Simulation summary

* Hf$_{2}$ZrCN$_{2}$ (Fmm2): GGA-PBEsol unit cell dimension a 4.546 Å, b 4.547 Å, c lattice constant 13.69 Å, D$_{calc}$ 11.46 g/cm^3, average distance from each atom to its closest neighbor 2.260 Å, average distance between Zr and its 6 nearest neighbours 2.281 Å
* Ni$_{2}$TiAl (Fm$\bar{3}$m): GGA-PBEsol DOS near E$_{F}$ (about ±0.4 eV) 0.766 states/eV per atom
* Al3In3WO12 (R3): TPSS (remark: doubtful: it includes the strain energy of another functional's geometry) E$_{mix}$ (ref. Al$_{6}$WO$_{12}$ and In$_{6}$WO$_{12}$, both R$\bar{3}$) 52.60 meV/atom
* Pt3Se4Te2 (P3m1), S substituting for Se (site 1 of 4), 1 in 16: optB88-vdW DOS near E$_{F}$ (about ±0.4 eV) 0.285 states/eV per atom
* wurtzite silicon carbide: rev-vdW-DF2 calculated width of the largest electronic gap close to E$_{F}$ 2.485 eV, calculated energy gap between occupied and unoccupied states 2.485 eV [observed: band gap 3.2 eV (2H)]
* Ta$_{2}$NbN$_{5}$ (Cmc2$_{1}$): GGA-PBEsol average distance between Nb and its 6 nearest neighbours 2.091 Å
* BiSb3Se6, Sn substituting for Sb (site 1 of 3) in a sheet, 1 in 6: rev-vdW-DF2 (remark: doubtful) total spin magnetic moment of the cell 0.000 μ_B, maximum site-projected spin moment 0.000 μ_B
* ordered GaAs$_{0.5}$Sb$_{0.5}$ (R3m): GGA-PBE DOS near E$_{F}$ (about ±0.4 eV) 0.042 states/eV per atom
* Sc$_{2}$InAl$_{2}$N$_{5}$ (C2/m): GGA-PBEsol calculated bandgap 1.7 eV
* ordered Mg$_{0.25}$Cd$_{0.75}$O(010) surface (Amm2), t$_{film}$ = 8.6 Å: PET-MAD-S 1.6 (machine-learned potential) surface formation energy 0.9 J/m²
* K2TaSbO6 (Fm-3m), Cl substituting for O, 1 in 24: r2SCAN+D3(BJ) ΔE$_{sub}$ 5.4 eV
* Si4Ge2CSn (Cm): GGA-PBE V/N 20 A^3/atom
* IrCoNiSi6 (I4mm): SevenNet-l3i5 (machine-learned potential) formation energy per atom -0.5 eV/atom
* face-centered cubic copper(110) surface, t$_{film}$ = 6.2 Å: WC (remark: doubtful: it includes the strain energy of another functional's geometry) surface formation energy 1.9 J/m² [observed: Cu (Fm-3m): mean surface energy 1.73 J/m²]
* Ni2H (R-3m): GGA-PBE V/N 8 A^3/atom
* CaPbTe$_{2}$(11$\bar{2}$0) surface (R$\bar{3}$m), t$_{film}$ = 6.8 Å: GGA-PBEsol surface formation energy 0.6 J/m²
* FeCoO$_{4}$ (P2/m), free-standing 2D crystal, N = 2 layers: optB88-vdW work function 7.7 eV
* ordered PtSn$_{0.5}$Si$_{0.5}$(100) surface (Pmn2$_{1}$), t$_{film}$ = 7.2 Å: r2SCAN meta-GGA (remark: doubtful) DOS near E$_{F}$ (about ±0.2 eV) 0.350 states/eV per atom
* Ca$_{2}$SiCO$_{6}$ (R32), substitutional lutetium impurity at the calcium site (Lu$_{Ca}$), substituted fraction x = 1/8: vdW-DF-cx (remark: doubtful: it includes the strain energy of another functional's geometry) ΔE$_{sub}$ 1.1 eV
* B1 yttrium monoselenide: r2SCAN meta-GGA DOS near E$_{F}$ (about ±0.2 eV) 0.472 states/eV per atom, average Fermi velocity 8.912 10⁵ m/s
* BaSrCu$_{4}$O$_{4}$ (I$\bar{4}$m2): rSCAN (remark: doubtful: it includes the strain energy of another functional's geometry) formation energy per atom -1.5 eV/atom
* ordered Cs$_{0.5}$Na$_{0.5}$Cl(11$\bar{2}$0) surface (R$\bar{3}$m), t$_{film}$ = 8.9 Å: SCAN (remark: doubtful: it includes the strain energy of another functional's geometry) surface formation energy 0.2 J/m²
* In$_{2}$PBr (Pmn2$_{1}$): GGA-PBEsol harmonic average of the effective mass of holes over crystal directions 0.389 mₑ, G$_{H}$ 14.07 GPa, aggregate Young's modulus Y (VRH) 36.18 GPa, VRH Poisson's ratio 0.286, speed of sound (longitudinal, polycrystalline) 2.972 km s⁻¹
* RuPt (P$\bar{6}$m2): GGA-PBEsol formation energy per atom 0.1 eV/atom